HSE06-D3(BJ) on r²SCAN+rVV10 geometries run on single Cl2 molecule on freestanding monolayer h-BN with a pore formed by removing one N atom and its three neighbors and replacing the 6 edge atoms with O, in its well within the opening finished: calculated occupied–unoccupied gap at the Brillouin-zone centre (68-atom periodic sheet) = 4.44 eV